| crystal | symmetry | case | functional | result |
|---|---|---|---|---|
| Cd2HgCl6 (cadmium mercury chloride) | #12 | - | PBE+D3(BJ) | E_form -1.01 eV/atom |
| ordered W0.5Mo0.5Te2 | #12 | - | optB88-vdW | E_form -0.09 eV/atom |
| ordered GeS0.5Te0.5 | #8 | (010) surface, 12.1 Å film | PBE | conduction band minimum below the vacuum level 4.05 eV |
| SnHgSe2 (tin mercury selenide) | #8 | 2D sheet, 1 layer | HSE06@PBE | theoretical band gap 1.96 eV |